[PBEsol] MgHg₂S₃ (Imm2, #44): calculated bandgap energy = 0.5 eV
[r2SCAN] YbP (Fm3̄m, #225), neutral H in an interstitial position (Hᵢ), 32 atoms/cell (remark: doubtful): density of states N(E) averaged over approximately EF ± 0.4 eV = 4.831 states/eV per atom